First-principles data

Crystal & System & Theory & Remark & log10 of the backward rate constant in s⁻¹, including ZPE correction, at 125 °C & log10 of the backward rate constant in s⁻¹, including ZPE correction, at 400 °C \\
\hline
dangling bond of Si3≡Si• type near the Si(001)/Al$_{2}$O$_{3}$ interface & 0.9 Å into the Si from interface 1, the upper (001) face of Si against Al2O3, total charge 0, reaction: Si• + H2O → Si-OH + H & HSE06 + transition-state theory with a kT/h prefactor & one path at one site in one model; the bonds that change differ from those named; the released atom ends up bonded, not free; not checked against measurements & -8.6 & 0.4 \\
V_O near the a-HfO$_{2}$/a-SiO$_{2}$ interface & 2.7 Å into the amorphous HfO2 from interface 1, total charge 0, reaction: the O vacancy + H2 → 2 H on its cations & RPBE + transition-state theory with a kT/h prefactor & one path at one site in one model; not checked against measurements & -17.2 & -4.7 \\
SiO$_{2}$/Si$_{0.75}$Ge$_{0.25}$(001) interface with the Si$_{0.75}$Ge$_{0.25}$ strained to Si & Si dangling bond (backed by two Si and one Ge, a model of the Pb1 centre) near the interface, 1.0 Å into the Si0.75Ge0.25 from interface 1, total charge +1, reaction: Si-H + H in a bond of the channel → bare Si + H2 & HISS + transition-state theory with a kT/h prefactor & one path at one site in one model; the H2 is bound to the site; the same calculation in HSE06 missed its lab check & 6.2 & 9.2 \\
Ge dangling bond (back-bonds to two Ge and one Si) near the interface of SiO$_{2}$ on strain-relaxed Si$_{0.25}$Ge$_{0.75}$(001) & 0.5 Å into the Si0.25Ge0.75 from interface 2, total charge 0, reaction: Ge-H → bare Ge + H in a nearby bond & RPBE + transition-state theory with a kT/h prefactor & one path at one site in one model; the products have a lower arrangement; the same calculation in HSE06 missed its lab check & 5.2 & 8.6 \\
a Si dangling bond (backed by two Si and one O) near the interface of HfO2/SiO2 on Si(001) & 0.6 Å into the Si from interface 1, the upper (001) face of Si against SiO2, total charge +1, reaction: Si-H + H in a bond of the channel → bare Si + H2 & r2SCAN + transition-state theory with a kT/h prefactor & one path at one site in one model; the same calculation in HSE06 missed its lab check & 3.9 & 7.8 \\
near-interface Si dangling bond with two C and one N back-bonds at nitrided SiO$_{2}$ on 4H-SiC(11$\bar{2}$0) & 0.6 Å into the 4H-SiC from interface 2, total charge -1, reaction: Si-H → H in one of that atom's back bonds & HSE06 + transition-state theory with a kT/h prefactor & one path at one site in one model; the bonds that change differ from those named; this method missed its lab check & 9.9 & 11.4 \\
vacant N site near the junction of Si$_{3}$N$_{4}$ with the (001) surface of Si & 0.3 Å into the amorphous Si3N4 from interface 1, total charge +1, reaction: among the atoms of the N vacancy + H2, a step that breaks H-H and forms Si-H, Si-N and Si-H & HSE06 + transition-state theory with a kT/h prefactor & one path at one site in one model; a more direct path may be much lower; not checked against measurements & -15.3 & -3.5 \\
N DB with three Ga back bonds near the Al$_{2}$O$_{3}$/(0001) GaN interface & 1.0 Å into the GaN from interface 2, the N face, (000-1), of GaN against Al2O3, total charge +1, reaction: among the atoms of N-H + H on an anion, a step that breaks N-H, O-H, Al-O, Al-O and Al-O and forms N-H, O-Al and O-H & HSE06 + transition-state theory with a kT/h prefactor & one path at one site in one model; a more direct path may be much lower; more than one step, with one saddle converged; not checked against measurements & -4.2 & 3.0 \\